Calculated properties

compound  system  method  result
bare p(2×2) buckled-dimer (100) surface of silicon modified by adding 6.8 HCl per square nanometer  recoil ejection of H from the surface, one trajectory with 3.861 eV imparted along the outward normal to H lying 1.87 Å below the uppermost atom and held to the surface by 1 H-Si bond, 1.18 nm² surface cell at 0 K  r²SCAN molecular dynamics  out-of-plane kinetic energy of the hydrogen atom at 2.1 fs 2.66 eV; out-of-plane kinetic energy of the hydrogen atom at 4.93 fs 1.05 eV; out-of-plane kinetic energy of the hydrogen atom at 9.61 fs 0.32 eV; out-of-plane kinetic energy of the hydrogen atom at 18.1 fs 0.11 eV; out-of-plane kinetic energy of the hydrogen atom at 29.1 fs 0.11 eV; out-of-plane kinetic energy of the hydrogen atom at 40.05 fs 0.11 eV
initially bare Ge(100), with buckled dimers (p(2×2)), then modified (added HCl: 0.8 per nm²)  recoil ejection of H from the surface, kick along the outward normal to the H atom, which has 1 H-Ge bond to the surface and lies 0.52 Å below the highest atom, 1.28 nm² cell at 0 K, one trajectory after a recoil of 3.266 eV  r²SCAN molecular dynamics  out-of-plane kinetic energy of the hydrogen atom at 2.28 fs 2.23 eV; out-of-plane kinetic energy of the hydrogen atom at 5.35 fs 0.96 eV; out-of-plane kinetic energy of the hydrogen atom at 10 fs 0.43 eV; out-of-plane kinetic energy of the hydrogen atom at 16.69 fs 0.21 eV